First-principles data

Compound; System; Functional; Remark; Y 3d5/2 ionization potential (IP, relative to vacuum, aligned to one experimental line) [eV]
fluorinated bixbyite Y2O3(111) at a bridging F coverage of 3.1 nm⁻²; "surface Y atom (bonded to 5 O; 1.1 Å below the surface's top heavy atom; one of 3 alike)"; PBEsol ΔSCF on r²SCAN+rVV10 geometries; "its lab check passed, but had no case like this; its calibration, in a metal, may not carry over; less sure for a transition metal in a compound"; 160.90